Simulation summary

## Fr2Cd2BrCl5 (Amm2)
DFT (PBEsol) results
E_form: -1.5 eV per atom

## LuCuSe2 (R-3m)
DFT (PBEsol) results
E_form: -1.0 eV per atom

## Ga5P2As2Sb (R3m)
PET-OMAD-S (machine-learned potential) results
E_form: -0.3 eV per atom

## Ba4GeP (P4/mmm)
hybrid DFT (HSE06) results
E_form: -0.7 eV per atom

## Ta2Al (I4/mmm)
RPA@r2SCAN results
E_form: -0.1 eV per atom
experiment: Ta2Al (P42/mnm): formation enthalpy -34.2 kJ/mol, or -0.118 eV/atom (298 K, Knudsen effusion mass spectrometry)

## Ge3Se4O2 (P1)
DFT-LDA results
remark: doubtful: it includes the strain energy of another functional's geometry
E_form: -0.6 eV per atom

## SrGaAlS4 (P4/nbm)
mBEEF results
E_form: -1.5 eV per atom

## Ca3As2P (P-62m)
PET-OMAD-S (machine-learned potential) results
E_form: -1.1 eV per atom

## Cd2Si2PAs3 (C2)
DFT-LDA results
E_form: -0.1 eV per atom

## A15 Nb3Ir
DFT (PBEsol) results
E_form: -0.4 eV per atom

## Al2S2Se (Immm)
rev-vdW-DF2 results
E_form: -1.0 eV per atom

## TiAgZn2 (Fm-3m)
mBEEF results
E_form: -0.1 eV per atom